Simulation summary

* In2HgS4 (space group I41/amd, No. 141), neutral native S interstitial, 28-atom cell: PBEsol (remark: doubtful) total magnetization of the cell 0.111 μB, maximum site-projected spin moment 0.031 μB
* AgTi2 (space group I4/mmm, No. 139), Cd atom occupying a Ti lattice site, 1 in 18: LDA electronic density of states near the Fermi level (within about 0.4 eV) 0.827 states/eV per atom
* Al2NiPt, (110) slab, about 8 Å thick, with Ga for the outermost Al: HSE06 WF 4.80 eV
* CuClI (space group P-1): r2SCAN heat of formation -0.51 eV per atom